At the r²SCAN+U+rVV10 level, V3OF11 (space group #4) shows a calculated Eg of 1.83 eV. At the r²SCAN+rVV10 level, HgPbTl2Br4 (space group #12) shows a calculated Eg of 2.02 eV. According to r²SCAN+rVV10, Rb2LiSrBr5 (space group Cmc21) has a calculated Eg of 4.93 eV. At the r2SCAN level, Mg2Co2Ga (space group P4/mbm) shows a calculated Eg of 0.00 eV. According to HSE06, C4H6N2O (space group #43) has a calculated Eg of 5.09 eV. According to HSE06, ordered CuAlTe1.5Se0.5 (space group #5) has a calculated Eg of 2.05 eV. At the r²SCAN+U level, Cr3AuO8 (space group #12) shows a calculated Eg of 1.33 eV. According to HSE06, NH4AgMoS4 (space group #82) has a calculated Eg of 2.02 eV.